polar orthorhombic (Pca21) Hf0.5Zr0.5O2 with Ga on 6.25% of the cation sites and compensating vacancies on 1.56% of the O sites, clamped to the polar phase's (111) plane at 0% biaxial strain, in its own lowest orientation, one quasi-random Hf15Zr15Ga2O63 cell | r2SCAN+rVV10 | effective coordination number of gallium: 5.0 | mean interatomic distance from Ga to its bonded neighbors: 1.963 Å | effective coordination number of hafnium: 6.7 | mean interatomic distance from Hf to its bonded neighbors: 2.127 Å | effective coordination number of zirconium: 6.5 | mean interatomic distance from Zr to its bonded neighbors: 2.135 Å
Ce-substituted polar orthorhombic ZrO₂ (6.25% of cation sites) with plane-by-plane dopant filling of adjacent cation planes normal to the Pca2_1 c axis, free of stress, Zr₃₀Ce₂O₆₄ per cell, coherent 180° polarization switching through the tetragonal (t) phase | PBEsol (remark: the same calculation in r2SCAN+rVV10 missed its lab check; real films switch at far lower fields) | theoretical intrinsic coercivity from the steepest slope of the polarization-reversal path, forward: 7.9 MV/cm | Ec,int from the path's maximum slope, backward direction: 8.0 MV/cm
amorphous phase of In-Ga-Zn-O with 1:3:6 cation stoichiometry, O atom (bonded to 1 Ga and 3 Zn at 1.90 to 2.21 Å), melt-quench model no. 3, without defects | r2SCAN (remark: such values missed their lab check; a learned potential made the glass) | C_Q (e²qQ/h) of ¹⁷O: 4.65 MHz | electric-field-gradient (EFG) asymmetry η: 0.80
B2 CuSc in Pm-3m, No. 221 | PBEsol + Boltzmann transport (remark: the same calculation in r2SCAN missed its lab check) | electron mean free path at 295 K, ρλ/ρph: 4.48 nm | electronic mean free path at 295 K, weighted by contribution to the current: 4.63 nm
bare Ir(111), C atom (in C2H6In; bonded to 3 H and In; one of 2 alike) of the adsorbed product of the step InMe3 → InMe2* + Me*, coverage 0.98 per nm² | PBEsol ΔSCF on r2SCAN+rVV10 geometries (remark: its lab check passed, but had no case like this; the product may have lower forms) | Fermi-referenced C 1s XPS binding energy calibrated to a single measured peak: 282.73 eV
hydrogen interstitial (H_i) in the vicinity of the Si(001)–SiO₂ interface (structural model 3), 5.6 Å into the amorphous SiO2 from interface 1, bonded to 1 O at charge +1, bonded to 1 Si at charge -1, Fermi level at the VBM of Si, against H2 molecules | r2SCAN (remark: one site in one model; a lower state of another sort isn't counted; not checked against measurements) | defect formation energy E_f for q = 0: 2.38 eV
amorphous Si₃N₄ surface with 4.3 NH₂ nm⁻² and 4.3 NH nm⁻², MoO2Cl2 adsorbed on a full inhibitor layer of benzotriazole (bound by benzotriazole + NH2* → C6H4N3* + NH3; 3.4 per nm²), less one molecule per cell,, 1.16 nm² of surface per supercell | transition-state theory on rev-vdW-DF2//r2SCAN+rVV10 (remark: not checked against measurements; one patch of a glass that a learned potential made; the slab has a lower form; with estimated vibrations) | Arrhenius E_des for intact molecular desorption at 400 °C: 0.86 eV | log10(k_des/s⁻¹) for molecular desorption at 250 °C: 8.9 | log10(k_des/s⁻¹) for molecular desorption at 400 °C: 10.8 | log10(k_des/s⁻¹) for molecular desorption at 550 °C: 12.0
ring C–H scission of adsorbed ethylcyclopentadiene to adsorbed EtCp and H on the (211) face of Rh, EtCpH: 1-ethylcyclopentadiene | RPBE//rev-vdW-DF2 | transition-state energy relative to the adsorbed reactant: 0.64 eV | apparent activation barrier, referenced to the gas-phase reactant: -0.65 eV
SiH₄(a) → SiH₃(a) + H(a) step on the C49-TiSi₂(021) slab terminated by Si (bulk cell with a < c < b) | harmonic transition-state theory on optB88-vdW//rev-vdW-DF2 (remark: the same calculation in rev-vdW-DF2 missed its lab check on barriers) | base-10 logarithm of the forward reaction rate constant in s⁻¹ at 200 °C: 11.3 | base-10 logarithm of the forward reaction rate constant in s⁻¹ at 300 °C: 11.5 | base-10 logarithm of the forward reaction rate constant in s⁻¹ at 400 °C: 11.6 | log10 kb (s⁻¹ per site, unit coverages) at 300 °C: 2.8 | log₁₀ of the surface reaction probability per collision from the gas phase at 300 °C: -1.9
amorphous SiO₂ with a methylated surface, used as a model of SiOCH, having 2.8 Si-CH₃ and 1.4 OH per square nanometer, reaction OH* + Si(OH)(OtBu)3 → C12H27O4Si* + H2O (Si(OH)(OtBu)3 = tris(tert-butoxy)(hydroxy)silane), 1.45 nm² of surface per supercell | r2SCAN+rVV10 (remark: not checked against measurements; one patch of a glass that a learned potential made; the slab may have a lower form) | reaction energy to the adsorbed products, relative to the separated reactants: -0.90 eV | ΔEr for non-interacting reactants going to non-interacting products: -0.56 eV | reaction energy from the separated reactants to the separated products, with the surface annealed: -0.67 eV | desorption energy of the gaseous by-product: 0.34 eV
monoclinic HfO2 in P21/c, Mg on Hf's site next to a vacancy of O, charge +1, spin 1/2, on the O site with 3 Hf at a mean 2.08 Å, about C1 symmetry, nucleus: Hf with 7 O at 2.02 to 2.24 Å, 2.18 Å from the atom with the most spin | r2SCAN on HSE06 geometries (remark: this charge is never the stable one; the isotropic part lacks core polarization) | Hf-177 isotropic HFCC: -16.4 MHz | b(¹⁷⁷Hf) in A∥ = a + 2b: -0.54 MHz
reaction Al(N(CH3)2)2(acac)* → Al(N(CH3)2)2* + acac* on Al-terminated RuAl(100), acac: acetylacetonate | r2SCAN+rVV10//rev-vdW-DF2 (remark: the same calculation in rev-vdW-DF2 missed its lab check) | transition-state energy relative to the adsorbed reactant: 1.93 eV | apparent activation barrier, referenced to the gas-phase reactant: -1.52 eV